Calculated properties

At the r²SCAN level, intermetallic Mg<sub>7</sub>Pt<sub>2</sub>Au<sub>2</sub> (space group Imm2, #44) shows a formation energy of -0.64 eV per atom.
At the r²SCAN level, intermetallic MnCo<sub>6</sub>Al<sub>5</sub> (space group Cmmm, #65) shows a formation energy of -0.46 eV per atom.
According to r²SCAN, intermetallic PdCu<sub>4</sub> (space group Cmmm, #65) has a formation energy of -0.08 eV per atom.
According to r²SCAN, TiNb3S6 (space group P6322) has a formation energy of -1.47 eV per atom.
According to r²SCAN+U, the protactinium vanadium oxide PaVO<sub>5</sub> (space group Pbcm, #57) has a formation energy of -3.15 eV per atom.
According to r²SCAN+rVV10, the radium magnesium oxide Ra<sub>2</sub>MgO<sub>3</sub> (space group Immm, #71) has a formation energy of -2.55 eV per atom.
According to r²SCAN, intermetallic Fe<sub>2</sub>CoGa (space group F-43m, #216) has a formation energy of -0.12 eV per atom.
According to r²SCAN, the gadolinium bismuth telluride GdBiTe (space group P4/nmm, #129) has a formation energy of -1.19 eV per atom.